DFT results

Compound & Symmetry & System & Method & Remark & Result \\
\hline
tetragonal Fe$_{3}$Co$_{3}$Pt$_{2}$Ni$_{2}$ & P4mm, no. 99 & - & PBEsol & - & lattice constant a 2.776 Å; lattice constant c 15.23 Å \\
ScHfTe4 & P2/m & Nb substituting for Hf, 1 in 4 & GAM & doubtful: it includes the strain energy of another functional's geometry & substitution energy 1.16 eV \\
cubic HfPd$_{3}$ & Pm$\bar{3}$m, no. 221 & - & r²SCAN & - & lattice constant a 3.981 Å \\
orthorhombic FeAs$_{2}$O & Pmc2$_{1}$, no. 26 & neutral O self-interstitial, 32-atom cell & SOGGA & doubtful & net spin moment of the cell 0.113 μB; largest spin moment on one atom 3.288 μB \\
hexagonal Ca$_{3}$ZnAl$_{3}$Ge$_{2}$ & P$\bar{6}$2m, no. 189 & (10$\bar{1}$0) facet, 12.1 Å film & optB88-vdW & - & density of states within about 0.2 eV of the Fermi level 0.330 states/eV per atom \\
tetragonal Zr$_{2}$Pd$_{9}$Ge & P4/mmm, no. 123 & - & r2SCAN+SOC & - & density of states within about 0.4 eV of the Fermi level 0.211 states/eV per atom \\
tetragonal KLi$_{2}$F$_{3}$ & I4/mmm, no. 139 & (100) facet, 3.8 Å film & r2SCAN+D3(BJ) & - & electron affinity 0.68 eV \\
orthorhombic Pd$_{5}$Ag$_{2}$Au$_{2}$Sn$_{3}$ & Imm2, no. 44 & - & PBEsol & - & density of states within about 0.4 eV of the Fermi level 0.388 states/eV per atom; shear modulus (Hill average) 26.28 GPa; Young's modulus (Hill average) 74.10 GPa; Poisson's ratio (Hill average) 0.410; longitudinal speed of sound in a polycrystal 3.737 km/s; transverse speed of sound in a polycrystal 1.461 km/s \\
monoclinic PdTa$_{2}$Te$_{6}$ & C2/m, no. 12 & isolated sheet, 1 layer & rev-vdW-DF2 & doubtful: it includes the strain energy of another functional's geometry & formation energy -0.17 eV/atom \\
LaIrO4 & P21/c & (001) surface, 7.4 Å film & r²SCAN & - & electron affinity 4.49 eV \\
Li2CuSn2 & - & (001) film, about 10 Å thick, with In for the outermost Li & r²SCAN & - & work function 4.36 eV \\
cubic CrRuIrGa & F$\bar{4}$3m, no. 216 & (110) facet, 8.4 Å film & LDA & not the ground state & density of states within about 0.2 eV of the Fermi level 1.079 states/eV per atom; spin polarisation near the Fermi level 49.54 %; largest spin moment on one atom 2.281 μB \\
trigonal HfRhGe & P31m, no. 157 & Zn atom occupying a Ge lattice site (next to 3 Hf and 6 Rh), 1 in 9 & AM05 & - & density of states within about 0.4 eV of the Fermi level 0.576 states/eV per atom \\
Ca2Au2AsSb & P3m1 & - & SevenNet-0 (machine-learned potential) & - & bulk modulus 46 GPa \\
tetragonal MgLaSn & I4/mmm, no. 139 & (100) facet, 6.8 Å film & r²SCAN & doubtful & density of states within about 0.2 eV of the Fermi level 0.865 states/eV per atom \\
HfSbTe & Immm & (100) surface, 9.6 Å film & AM05 & - & work function 4.14 eV \\